Calculations on Mg3 Se5 Te1 Zn3 [No. 156] with SevenNet-l3i5 (machine-learned potential) yield an energy of formation of -0.92 eV/atom.

Calculations on Ba3V2O7 [I4/mmm] with SOGGA11 (remark: doubtful: it includes the strain energy of another functional's geometry) yield an energy of formation of -2.25 eV/atom.

With PET-OMat-S (machine-learned potential), we obtain for Cu1 Sb2 Te4 [No. 156] (remark: doubtful: it includes the strain energy of another functional's geometry) an energy of formation of 0.05 eV/atom.

With r2SCAN meta-GGA, we obtain for In2 O6 Pb3 [No. 139] an energy of formation of -1.32 eV/atom.

With HSE06 hybrid DFT, we obtain for Au4 Mo1 [No. 139] an energy of formation of 0.16 eV/atom.

Calculations on ZrAgGe2 [P4/nmm] with DFT (PBEsol) yield an energy of formation of -0.47 eV/atom.

With DFT (PBEsol), we obtain for Br4 Cl2 In2 Pd1 [No. 139] an energy of formation of -0.61 eV/atom.

Calculations on ordered Ca₀.₅Sr₀.₅ZnSn [No. 164] with DFT (PBEsol) yield an energy of formation of -0.54 eV/atom.